Calculated properties

1. ordered LaGa₀.₈Al₀.₂ (101) (P4/mmm, No. 123), 3.6 Å thick film: r2SCAN+SOC work function 3.01 eV
2. GdMn2Si2 (I4/mmm), (100) surface, 7.7 Å film: DFT-HSE06 (remark: doubtful) work function 4.11 eV
3. Ga₄Mn₃ (101̄1) (R3̄m, No. 166), 7.1 Å thick film: DFT-HSE06 work function 3.97 eV
4. PdMo₂Hf₃ (010) (Cmmm, No. 65), 6.9 Å thick film: DFT (LDA) work function 4.34 eV
5. NaCl-type plutonium monoantimonide (001), 6.1 Å thick film: mTASK work function 4.19 eV
6. SrCo2Sb2 (I4/mmm), (101) surface, 12.0 Å film: DFT-HSE06 (remark: doubtful) work function 4.94 eV
7. Zr2ZnSi (Amm2), (010) surface, 3.8 Å film: DFT-HSE06 work function 3.69 eV
8. MnTiSb (100) (P4/nmm, No. 129), 8.1 Å thick film: DFT-PBEsol work function 4.05 eV
9. ZrHf₂Sc₃N₆ (010) (C2/m, No. 12), 14.3 Å thick film: r2SCAN+SOC work function 2.58 eV
10. Al₃Cu₂PtZr₃ (101̄0) (P6̄2m, No. 189), 22.7 Å thick film: DFT-r2SCAN work function 3.26 eV
11. NiPdFe₂ (100) (I4/mmm, No. 139), 9.0 Å thick film: DFT-r2SCAN work function 4.49 eV
12. SnZrScC (112̄0) (P6̄m2, No. 187), 8.3 Å thick film: DFT-r2SCAN work function 3.36 eV